With PBEsol, we obtain for Au₂S₅SeTh₂Tl₂ (space group Amm2) a S–neighbour distance averaged over the 3 closest atoms of 2.674 Å.
With r²SCAN+rVV10, we obtain for Co3NiS8 (space group C2/m) a S–neighbour distance averaged over the 3 closest atoms of 2.234 Å.